{"formula": "amorphous indium gallium zinc oxide with an atomic ratio of In:Ga:Zn = 3:2:1", "case": "O atom (bonded to 3 In and 1 Ga; 2.93 Å from the defect) at an O vacancy (charge 0; the missing O was bonded to 1 In and 2 Ga; nearest metals In at 1.7 Å, Ga at 1.8 Å, Ga at 2.6 Å, Ga at 3.1 Å and In at 3.8 Å)", "xc": "LAK on r²SCAN geometries", "remark": "such values missed their lab check; a learned potential made the glass; the sign means little, as η is near 1", "nuclear quadrupole coupling constant C_Q of ¹⁷O [MHz]": -1.84}
{"formula": "indium zinc oxide (amorphous, 2 In per 1 Zn)", "case": "O atom (bonded to 3 In; 2.70 Å from the defect) at an O vacancy (charge +2; the missing O was bonded to 3 In; nearest metals In at 2.4 Å, In at 2.5 Å, Zn at 2.8 Å, In at 3.2 Å and In at 3.4 Å)", "xc": "r²SCAN", "remark": "such values missed their lab check; a learned potential made the glass", "nuclear quadrupole coupling constant C_Q of ¹⁷O [MHz]": 5.49, "quadrupolar asymmetry parameter η_Q": 0.82}
{"formula": "indium gallium oxide (amorphous, 1 In per 5 Ga)", "case": "O atom (bonded to 3 Ga at 1.85 to 1.87 Å) (the lower in coupling of 2 such), quenched sample no. 3, free of defects", "xc": "LAK on r²SCAN geometries", "remark": "such values missed their lab check; a learned potential made the glass", "nuclear quadrupole coupling constant C_Q of ¹⁷O [MHz]": -3.60}
{"formula": "a-InGaZnO4 (cooling rate 3 K/ps)", "case": "O atom (bonded to 2 In, 1 Ga and 1 Zn; 3.45 Å from the defect) at an O vacancy (charge +2; the missing O was bonded to 2 In and 1 Ga; nearest metals In at 2.0 Å, Ga at 2.1 Å, Ga at 2.5 Å, In at 2.7 Å and Ga at 3.3 Å)", "xc": "r²SCAN", "remark": "such values missed their lab check; a learned potential made the glass", "nuclear quadrupole coupling constant C_Q of ¹⁷O [MHz]": -1.81, "quadrupolar asymmetry parameter η_Q": 0.49}
{"formula": "amorphous indium gallium zinc oxide with an atomic ratio of In:Ga:Zn = 1:4:1", "case": "O atom (bonded to 2 Ga and 1 Zn at 1.82 to 2.06 Å), quenched sample no. 5, free of defects", "xc": "r²SCAN with semicore states", "remark": "such values missed their lab check; a learned potential made the glass", "nuclear quadrupole coupling constant C_Q of ¹⁷O [MHz]": 4.80}
{"formula": "amorphous indium gallium zinc oxide with an atomic ratio of In:Ga:Zn = 1:3:6", "case": "O atom (bonded to 1 In and 3 Zn; 2.82 Å from the defect) at an O vacancy holding one H (charge +1; as H on metal; the missing O was bonded to 1 Ga and 3 Zn; nearest metals Zn at 1.6 Å, Ga at 2.3 Å, Zn at 2.5 Å, Ga at 3.0 Å and Zn at 3.2 Å)", "xc": "HSE06 on r²SCAN geometries", "remark": "such values missed their lab check; a learned potential made the glass", "nuclear quadrupole coupling constant C_Q of ¹⁷O [MHz]": -2.62}
{"formula": "indium gallium oxide (amorphous, 1 In per 2 Ga)", "case": "O atom (bonded to 3 Ga; 2.86 Å from the defect) at an O vacancy holding two H (charge 0; as two H on metals; the missing O was bonded to 3 Ga; nearest metals Ga at 1.9 Å, Ga at 2.3 Å, Ga at 2.7 Å, Ga at 3.0 Å and Ga at 3.3 Å)", "xc": "LAK on r²SCAN geometries", "remark": "such values missed their lab check; a learned potential made the glass; includes a lasting rearrangement of the glass", "nuclear quadrupole coupling constant C_Q of ¹⁷O [MHz]": 4.65}
{"formula": "amorphous indium gallium zinc oxide with an atomic ratio of In:Ga:Zn = 2:3:1", "case": "O atom (bonded to 1 In, 1 Ga and 1 Zn at 1.83 to 2.18 Å), quenched sample no. 6, free of defects", "xc": "LAK on r²SCAN geometries", "remark": "such values missed their lab check; a learned potential made the glass", "nuclear quadrupole coupling constant C_Q of ¹⁷O [MHz]": 5.48}
{"formula": "indium zinc oxide (amorphous, 1 In per 3 Zn)", "case": "O atom (bonded to 2 In and 2 Zn; 2.89 Å from the defect) at an O vacancy with one H 2.4 Å away (charge -1; as H on metal; the missing O was bonded to 1 In and 3 Zn; the metals nearest to the vacant site are In at 1.7 Å, Zn at 1.8 Å, Zn at 2.0 Å, Zn at 2.3 Å and In at 3.3 Å)", "xc": "r²SCAN", "remark": "such values missed their lab check; a learned potential made the glass; it may ionize in a larger cell; metals trap two of the electrons, and in HSE06 such forms are almost never as stable as charge +1", "nuclear quadrupole coupling constant C_Q of ¹⁷O [MHz]": -2.79, "quadrupolar asymmetry parameter η_Q": 0.10}
{"formula": "indium zinc oxide (amorphous, 5 In per 1 Zn)", "case": "O atom (bonded to 4 In; 3.57 Å from the defect) at interstitial H (charge -1; as a hydroxyl; nearest metals Zn at 2.4 Å, In at 2.6 Å, In at 2.9 Å, In at 3.0 Å and In at 3.0 Å)", "xc": "r²SCAN", "remark": "such values missed their lab check; a learned potential made the glass; the structure isn't a minimum in HSE06; it may ionize in a larger cell; metals trap two of the electrons, and in HSE06 such forms are almost never as stable as charge +1; includes a lasting rearrangement of the glass", "nuclear quadrupole coupling constant C_Q of ¹⁷O [MHz]": -1.91, "quadrupolar asymmetry parameter η_Q": 0.69}
{"formula": "indium zinc oxide (amorphous, 1 In per 5 Zn)", "case": "O atom (bonded to 2 In and 2 Zn; 3.80 Å from the defect) at interstitial H (charge +1; as a hydroxyl; nearest metals In at 2.5 Å, Zn at 2.5 Å, Zn at 2.6 Å, Zn at 2.8 Å and Zn at 2.8 Å)", "xc": "LAK on r²SCAN geometries", "remark": "such values missed their lab check; a learned potential made the glass; includes a lasting rearrangement of the glass", "nuclear quadrupole coupling constant C_Q of ¹⁷O [MHz]": 2.52}
{"formula": "amorphous indium gallium zinc oxide with an atomic ratio of In:Ga:Zn = 5:1:6", "case": "O atom (of a hydroxyl; neighbours In at 2.14 Å (which has 5 O), In at 2.18 Å (6 O), In at 2.59 Å (6 O); H at 1.003 Å; 1.0 Å from the defect) at interstitial H (charge -1; as a hydroxyl; nearest metals In at 2.6 Å, In at 2.6 Å, In at 2.6 Å, Ga at 2.7 Å and Zn at 2.9 Å)", "xc": "LAK on r²SCAN geometries", "remark": "such values missed their lab check; a learned potential made the glass; it may ionize in a larger cell; metals trap two of the electrons, and in HSE06 such forms are almost never as stable as charge +1; includes a lasting rearrangement of the glass; the sign means little, as η is near 1", "nuclear quadrupole coupling constant C_Q of ¹⁷O [MHz]": -4.05, "quadrupolar asymmetry parameter η_Q": 0.75}